Calculations on gaseous RhHCl2 with ωB97M-V//PBE0-D3(BJ) (remark: a ground state's spin is unsure) yield a ground-state spin multiplicity of 3.
With ωB97M-V//ωB97X-D3(BJ), we obtain for gaseous Al(hfac) (name: (hexafluoroacetylacetonato)aluminium) a ground-state spin multiplicity of 1.
With ωB97M-V//ωB97X-D3(BJ), we obtain for gaseous InH(OH)⁻ (anion of: hydrido(hydroxo)indium) a ground-state spin multiplicity of 1.
Calculations on gaseous SnH2Cl⁻ (anion of: chlorodihydridotin) with ωB97M-V//ωB97X-D3(BJ) yield a ground-state spin multiplicity of 1.
Calculations on gaseous CoH(PF3)4 with ωB97M-V//PBE0-D3(BJ) yield a ground-state spin multiplicity of 1.
Calculations on gaseous B(vinyl)2⁻ (anion of: divinylboron) with ωB97M-V//ωB97X-D3(BJ) yield a ground-state spin multiplicity of 3.
With ωB97M-V//ωB97X-D3(BJ), we obtain for gaseous ReF2 (name: rhenium difluoride) a ground-state spin multiplicity of 6.
Calculations on gaseous TiS⁻ (anion of: titanium monosulfide) with ωB97M-V//ωB97X-D3(BJ) (remark: spin-contaminated) yield a ground-state spin multiplicity of 2.
Calculations on gaseous Mo(N(CH3)2)3(CH3O) with ωB97M-V//ωB97X-D3(BJ) yield a ground-state spin multiplicity of 1.
Calculations on gaseous IrBr with ωB97M-V//PBE0-D3(BJ) (remark: spin-orbit coupling is treated only roughly) yield a ground-state spin multiplicity of 3.
With ωB97M-V//ωB97X-D3(BJ), we obtain for gaseous Se(OH)⁺ (cation of: hydroxoselenium) a ground-state spin multiplicity of 3.
Calculations on gaseous TiBr3⁺ (cation of: titanium tribromide) with ωB97M-V//ωB97X-D3(BJ) yield a ground-state spin multiplicity of 1.
With ωB97M-V//ωB97X-D3(BJ), we obtain for gaseous WOF⁻ (anion of: fluorooxotungsten) (remark: a ground state's spin is unsure) a ground-state spin multiplicity of 3.
Calculations on gaseous CoBr (name: cobalt monobromide) with ωB97M-V//ωB97X-D3(BJ) yield a ground-state spin multiplicity of 3.
With ωB97M-V//ωB97X-D3(BJ), we obtain for gaseous Ir(C5Me5) (name: (pentamethylcyclopentadienyl)iridium) (remark: a ground state's spin is unsure) a ground-state spin multiplicity of 3.
Calculations on gaseous IrH(chd)⁻ (anion of: (1,3-cyclohexadiene)hydridoiridium) with ωB97M-V//ωB97X-D3(BJ) yield a ground-state spin multiplicity of 2.
Calculations on gaseous IrCl(PF3)⁻ (anion of: chloro(trifluorophosphine)iridium) with ωB97M-V//ωB97X-D3(BJ) yield a ground-state spin multiplicity of 2.
Calculations on gaseous MoCp2Br⁺ (cation of: bromobis(cyclopentadienyl)molybdenum) with ωB97M-V//ωB97X-D3(BJ) (remark: a ground state's spin is unsure) yield a ground-state spin multiplicity of 1.
With ωB97M-V//ωB97X-D3(BJ), we obtain for gaseous NiHBr⁺ (rearranged, cation of: bromohydridonickel) a ground-state spin multiplicity of 2.
With ωB97M-V//PBE0-D3(BJ), we obtain for gaseous MnCp2 (remark: a ground state's spin is unsure) a ground-state spin multiplicity of 6.
Calculations on gaseous ReMe4⁺ (cation of: tetramethylrhenium) with ωB97M-V//ωB97X-D3(BJ) yield a ground-state spin multiplicity of 3.
Calculations on gaseous Ir(hfac)(CO)2 (hfac: hexafluoroacetylacetonato) with ωB97M-V//PBE0-D3(BJ) yield a ground-state spin multiplicity of 1.
Calculations on gaseous MoO(OH) (name: hydroxooxomolybdenum) with ωB97M-V//ωB97X-D3(BJ) yield a ground-state spin multiplicity of 4.
With ωB97M-V//ωB97X-D3(BJ), we obtain for gaseous Zr(NMe2)(OH)2⁻ (anion of: (dimethylamido)dihydroxozirconium) (remark: more diffuse functions might bind the anion more) a ground-state spin multiplicity of 1.
With ωB97M-V//ωB97X-D3(BJ), we obtain for gaseous WCl5(AsH3)⁻ (anion of: (arsine)pentachlorotungsten) a ground-state spin multiplicity of 3.
With ωB97M-V//ωB97X-D3(BJ), we obtain for gaseous MnCl(CO)3 (name: tricarbonylchloromanganese) a ground-state spin multiplicity of 1.
Calculations on gaseous V(OMe)2 (name: dimethoxovanadium) with ωB97M-V//ωB97X-D3(BJ) yield a ground-state spin multiplicity of 4.
With ωB97M-V//ωB97X-D3(BJ), we obtain for gaseous Ni(MeCp)⁺ (cation of: (methylcyclopentadienyl)nickel) (remark: a ground state's spin is unsure) a ground-state spin multiplicity of 3.
With ωB97M-V//ωB97X-D3(BJ), we obtain for gaseous RuH2F⁺ (rearranged, cation of: fluorodihydridoruthenium) a ground-state spin multiplicity of 5.
With ωB97M-V//ωB97X-D3(BJ), we obtain for gaseous Rh(Me-amd)(C2H4)⁺ (cation of: (N,N'-dimethylacetamidinato)(ethylene)rhodium) a ground-state spin multiplicity of 2.
With ωB97M-V//ωB97X-D3(BJ), we obtain for gaseous RhHCl⁺ (rearranged, cation of: chlorohydridorhodium) a ground-state spin multiplicity of 3.
With ωB97M-V//ωB97X-D3(BJ), we obtain for gaseous RhS⁻ (anion of: rhodium monosulfide) a ground-state spin multiplicity of 3.